Computed values

A neutral P-on-B antisite (next to 3 N and 1 P) in B3N2P [C222] (24-atom cell, from the pure elements) was studied in PBEsol, where its E_form equals 3.61 eV. Within r2SCAN0, HfTi2S6 [C2/m] is found to have a median optical excitation energy of 5.052 eV. Within r2SCAN, the (010) surface plane of monoclinic Al2O3 [C2/c, #15] (thickness t = 5.7 Å) is found to have a valence band maximum below the vacuum level of 7.29 eV. Within vdW-DF-C09, O_F in tetragonal SrCuF4 [I4/mcm, #140] (substitution level 1/16) (remark: doubtful: it includes the strain energy of another functional's geometry) is found to have a substitutional energy of 1.93 eV. Within PBEsol, monoclinic Hf4W2Al5Sn [C2, #5] (middle one of the dopant pairs) is found to have an electronic DOS in a window of about ±0.4 eV centered on the Fermi energy of 0.609 states/eV per atom and an E(pair) − E(isolated defects) of -0.057 eV. Na substituting for Sr in infinite-layer SrCuO2 [P4/mmm] (1 in 8) was studied in HSE12s, where its electronic DOS in a window of about ±0.4 eV centered on the Fermi energy equals 0.163 states/eV per atom. Within PBEsol, monoclinic Bi2Si2O7 [C2/m, #12] is found to have an electron band mass of 0.72 m_0. Within HSE06, tetragonal Ti2Si [I4/mcm, #140] (remark: doubtful: it includes the strain energy of another functional's geometry) is found to have a formation energy per atom of -0.75 eV per atom. rhombohedral GaGeSe [R-3m, #166] was studied in LDA, where its formation energy per atom equals -0.37 eV per atom. A (100) film of HfTaSi (film thickness ~11 Å, plane indexed on the ordered lattice, Mo replacing the outermost Ta atoms) was studied in BEEF-vdW, where its E_vac − EF equals 4.37 eV. Within HSE06+BSE, monoclinic Ca4Bi2AsPO12 [Cm, #8] is found to have a lowest direct exciton binding energy of 0.927 eV and a RI at 589 nm (incl. excitons) of 2.054. Sn_In (site 4 of 5) in orthorhombic In5GaP2Sb4 [Pmm2, #25] (substitution level 1/10) was studied in r2SCAN+D3(BJ) (remark: doubtful: it includes the strain energy of another functional's geometry), where its substitutional energy equals 0.87 eV. Within PET-OMat-S (machine-learned potential), tetragonal V5Cr4Ni [P4/mmm, #123] is found to have a stiffness matrix element C44 of 21.07 GPa, a Hill-averaged Poisson ratio of 0.402, a longitudinal sound velocity vl (polycrystalline) of 6.066 km/s, a polycrystalline transverse sound velocity of 2.455 km/s and a Debye temperature (elastic) of 358.0 K. The (110) surface plane of tetragonal Fe3Pt2Pd [P4/mmm, #123] (thickness t = 7.6 Å) was studied in PBEsol+SOC, where its E_vac − EF equals 4.93 eV. The (010) surface plane of orthorhombic MgY3Pd2CuAl2 [Amm2, #38] (thickness t = 12.3 Å) was studied in r2SCAN, where its γ_surf equals 1.48 J/m^2. Within BEEF-vdW, Co_Cu (next to 8 In and 2 Ni) in orthorhombic NiAgCu2In8 [C222, #21] (substitution level 1/6) (remark: doubtful: it includes the strain energy of another functional's geometry) is found to have a substitutional energy of 0.18 eV.